DFT results

formula  system  method  remark  reflected He kinetic energy [eV]  percentage of initial kinetic energy retained by the reflected helium [%]  polar emission angle of reflected helium, measured from the target normal [deg]  angle between the incident and final velocities of the scattered He [deg]
bare W(100)  one impact of a neutral 15 eV He atom, incident along the normal, on a line that passes 1.41 Å from W at the top and 1.74 Å from W at the top, slab at 0 K  r²SCAN molecular dynamics  not checked against measurements; one trajectory, not a mean  13.04  86.9  12  168